DFT results

compound & symmetry & functional & remark & formation enthalpy [eV per atom] \\
\hline
Y2ZrNiCu2Al3 & Amm2 & r2SCAN & - & -0.53 \\
NaLi3Be2Te4 & Cm & optB88-vdW & doubtful: it includes the strain energy of another functional's geometry & -0.73 \\
Hf$_2$ZrTiO$_8$ & Cmmm, orthorhombic & HSE06 & - & -3.56 \\
Ru$_3$Sb & P6$_3$/mmc, hexagonal & PBEsol & - & 0.23 \\
AgAcPH & P4/nmm & PBEsol & - & -0.77 \\
Sc$_2$InN & R$\bar{3}$m, rhombohedral & HSE06 & - & -1.29 \\
NaCaClBr$_2$ & Cmcm, orthorhombic & r2SCAN & - & -2.29 \\
YAgAl & P$\bar{6}$2m, hexagonal & PBEsol & - & -0.46 \\
Ta2NbWRu2 & Cmmm & r2SCAN & - & -0.31 \\
Ag2SiTe3 & C2/c & PET-OMat-S (machine-learned potential) & - & 0.03 \\
Sr2CoCu & R3m & LDA & - & 0.11 \\
MgInP & P3m1, trigonal & N12 & - & -0.12 \\